Simulation summary

compound  space group  case  functional  remark  surface energy [J m⁻²]
BaPbHf2O6  R3  (01-15) surface  DFT (r2SCAN)  -  1.3
Ca3Au (0 1 0)  Pnma  -  DFT (r2SCAN)  -  0.5
Al2CS (0 0 1)  P-4m2  -  DFT (r2SCAN)  may be polar  2.5
TaNiPt2 (0 0 1)  I4/mmm  no spin  DFT (r2SCAN)  -  2.6
Y3Ni13Ru2 (3 3 1)  Cmmm  -  DFT (r2SCAN)  -  2.1
CaAu8Al4 (1 0 1)  I4/mmm  -  DFT (r2SCAN)  -  0.9
H2Si2C2O  P-3m1  (0001) surface  r²SCAN+rVV10  -  0.1
LiAlB8 (1 2 0)  Pmn2_1  -  DFT (r2SCAN)  -  2.0
Co2(SeO3)F2 (0 1 1)  Pnma  -  r²SCAN+U  -  0.5
Cs4Hf5O12 (0001)  P-3m1  -  r²SCAN+rVV10  -  0.3
Ta2Te (0 0 1)  P4/nmm  -  DFT-PBEsol  -  0.1
AlSi4C4N (1 3 0)  Cmc2_1  -  DFT (r2SCAN)  -  2.7
Pd5Tl3  Cmcm  (010) surface  DFT (r2SCAN)  -  1.0
Na2Dy2Cu4Sc2S9 (2 0 -1)  C2/m  -  DFT (r2SCAN)  -  0.7
InV2O5 (1 1 0)  Cmcm  -  DFT (r2SCAN)  -  1.0
Pb3Hf5Si8O32 (2 0 1)  P-4m2  -  r²SCAN+rVV10  -  1.5
Ta2C3 (3 1 0)  I-43d  -  DFT (r2SCAN)  -  0.9
ScMgIr2 (1 1 0)  Fm-3m  -  DFT (r2SCAN)  -  2.0
γ-sodium molybdate (1 1 1)  -  -  DFT (r2SCAN)  -  0.2
Ag2ZnTiS4 (1 0 1)  I-4  -  DFT (r2SCAN)  -  0.4
Mg11BeSi12As24  P1  (100) surface  DFT (r2SCAN)  may be polar  0.9
HfNb2O6 (0 0 1)  P4_2/mnm  -  DFT (r2SCAN)  -  1.1
WTe2S2O15 (1 0 0)  Cc  -  r²SCAN+D4  -  0.1
Sc2NH2 (0001)  R-3m  -  vdW-DF-cx  -  0.1